Simulation summary

Formula & Symmetry & Case & Method & Remark & Result & measured \\
\hline
Mg$_3$CdH$_5$F$_3$ & Amm2 & - & GGA-PBEsol & - & unit cell dimension a 6.053 Å; cell parameter along the b axis 6.481 Å; c lattice constant 6.725 Å & - \\
B2 RuAl & Pm-3m & (110) surface, 4.2 Å film & GGA-PBE & doubtful: it includes the strain energy of another functional's geometry & specific surface energy 2.34 J m-2 & - \\
NiCuAl$_2$ (0 1 0) surface & Cm & 5.8 Å thick film & r²SCAN & doubtful: it includes the strain energy of another functional's geometry & specific surface energy 1.93 J m-2 & - \\
Bi2Te2S & R-3m & sheet, 2 layers & HSE06@PBE & - & EA 4.37 eV & - \\
ordered Cd$_{0.25}$Zn$_{0.75}$O (0 1 0) surface & Cm & 8.3 Å thick film & WC & - & ionization potential (IP) 5.94 eV & - \\
ordered Sc$_{0.25}$Al$_{0.75}$N & Pm$\bar{3}$m & oxygen incorporated on the nitrogen sublattice (next to 6 Al), 6.25% O doping & GGA-PBE & doubtful: the moment doesn't fit the electron count, so bands are partly filled on this k-mesh & total magnetic moment per cell 0.518 μ_B; highest spin moment of any atom 0.046 μ_B & - \\
In$_5$P$_2$AsSb$_2$ (0 1 0) surface & Cm & 8.7 Å thick film & r²SCAN & - & EA 3.81 eV & - \\
ordered CdSe$_{0.4}$Te$_{0.6}$ & Cm & silver incorporated on the cadmium sublattice (site 3 of 5), site fraction 1/15 & GGA-PBE & doubtful: the moment doesn't fit the electron count, so bands are partly filled on this k-mesh & total magnetic moment per cell 0.541 μ_B; highest spin moment of any atom 0.057 μ_B & - \\
LaNbN$_2$Cl$_2$ & R3m & 2D sheet, layer count 2 & PBE+D3(BJ) & - & energy of cleavage 0.29 J m-2 & - \\
K$_2$Na$_2$OICl & I4mm & - & BLYP & doubtful: it includes the strain energy of another functional's geometry & E$_{mix}$ (ref. K$_2$Na$_2$OI$_2$ and K$_2$Na$_2$OCl$_2$, both I4/mmm) 12.09 meV/atom & - \\
Ga$_4$Te$_2$SeS & - & 2D sheet & GGA-PBE & doubtful & ionization potential (IP) 5.54 eV & - \\
Pb$_3$BrCl$_5$ & - & 2D sheet & GGA-PBE & - & EA 4.27 eV & - \\
Al4PAs3 & Amm2 & Hg substituting for Al (next to 2 As and 2 P), 1 in 32 & r²SCAN+D3(BJ) & - & energy of substitution 2.42 eV & - \\
HfSiC$_2$ (11$\bar{2}$0) surface & P3m1 & 5.0 Å thick film & DFT-LDA & - & nearest-neighbor distance averaged over all atoms 1.899 Å; geometric slab thickness excluding atomic radii 3.598 Å; minimum atomic pair distance r$_{min}$ 1.786 Å & - \\
rutile GeO2 & P42/mnm & (100) surface, 11.0 Å film & DFT-LDA & - & ionization potential (IP) 8.66 eV & - \\
Si$_2$CO$_6$ & C2 & boron incorporated on the carbon sublattice, 16.7% B doping & GGA-PBEsol & - & unit cell dimension a 7.616 Å; cell parameter along the b axis 4.852 Å; c lattice constant 5.091 Å; average bond length at the dopant site (4 nearest neighbors) 1.452 Å; atomic volume change ΔΩ/Ω$_0$ 1.228 % & - \\
tetragonal WO3 & P4/ncc & (100) surface, 5.3 Å film & GGA-PBEsol & - & EA 5.66 eV & WO3 (P21/c): electron affinity 6.4 eV \\
rock-salt InN (0 0 1) surface & Fm$\bar{3}$m & 7.0 Å thick film & GGA-PBE & doubtful: it includes the strain energy of another functional's geometry & specific surface energy 0.67 J m-2 & - \\
AuAg (10$\bar{1}$0) surface & R$\bar{3}$m & 5.9 Å thick film & GGA-PBE & - & nearest-neighbor distance averaged over all atoms 2.844 Å; geometric slab thickness excluding atomic radii 4.906 Å; minimum atomic pair distance r$_{min}$ 2.819 Å & - \\
ordered Ge$_{0.5}$Si$_{0.5}$O$_2$ & Cmmm & nitrogen incorporated on the oxygen sublattice (next to 2 Ge and 1 Si), site fraction 1/16 & GGA-PBE & - & total magnetic moment per cell 1 μ_B & - \\
ordered Hf$_{0.75}$Zr$_{0.25}$S$_2$ & C2/m & neutral sulfur vacancy (site 3 of 4), 24-atom cell, chemical potentials of the pure elements & PBE+D3(BJ) & - & formation energy 4.25 eV & - \\
VSnS$_3$Se & P2$_1$/m & 2D sheet, 1 monolayer & DFT-LDA & doubtful: it includes the strain energy of another functional's geometry & heat of formation -0.54 eV per atom & - \\
Ti$_3$CoNi$_2$GeSi$_2$ & Pm & - & GGA-PBEsol & - & theoretical density 6.406 g/cm^3; nearest-neighbor distance averaged over all atoms 2.398 Å; unit cell dimension a 6.034 Å; cell parameter along the b axis 3.645 Å; c lattice constant 6.087 Å; lattice angle β of the conventional cell 119.7 ° & - \\
YSc$_3$Al$_2$N$_6$ & P3m1 & neutral yttrium vacancy, 48-atom cell, chemical potentials of the pure elements & r²SCAN & - & formation energy 7.78 eV & - \\
InAlGaSe2S & - & sheet & HSE06@PBE & - & calculated E$_{gap}$ 2.76 eV & - \\
ordered AlAs$_{0.5}$Sb$_{0.5}$ & P3m1 & tellurium incorporated on the arsenic sublattice, site fraction 1/9 & GGA-PBE & - & calculated maximum gap around the Fermi energy 0.217 eV; calculated E$_{gap}$ (HOMO-LUMO) 0.000 eV & - \\
InBi & P4/nmm & - & r²SCAN+D3(BJ) & doubtful: it relaxed to a cell whose proportions differ from the given one's by over 8% & near-Fermi-level density of states (DOS, window half-width ≈ 0.4 eV) 0.273 states/eV per atom & - \\
PtSTe & P3m1 & antimony incorporated on the sulfur sublattice, 16.7% Sb doping & DFT-LDA & - & near-Fermi-level density of states (DOS, window half-width ≈ 0.4 eV) 0.299 states/eV per atom & - \\
tetragonal MgF$_2$ & - & oxygen incorporated on the fluorine sublattice, 12.5% O doping, -2.4% biaxial strain in the (001) plane & GGA-PBEsol & - & unit cell dimension a 4.514 Å; c lattice constant 3.128 Å; average bond length at the dopant site (3 nearest neighbors) 2.009 Å; atomic volume change ΔΩ/Ω$_0$ 0.690 % & - \\
InTaS$_2$Se$_2$ & Pm & 2D sheet, layer count 2 & vdW-DF-cx & doubtful: the gap is so narrow that the bands may be crossed or inverted & calculated E$_{gap}$ 0.07 eV & - \\
NbMo$_3$S$_8$ & Pmm2 & indium incorporated on the molybdenum sublattice (site 1 of 3), site fraction 1/6 & PBE+D3(BJ) & - & energy of substitution 5.20 eV & - \\
ordered AlAs$_{0.5}$P$_{0.5}$ & P$\bar{4}$m2 & - & HSE & - & calculated maximum gap around the Fermi energy 1.947 eV; calculated E$_{gap}$ (HOMO-LUMO) 1.947 eV & - \\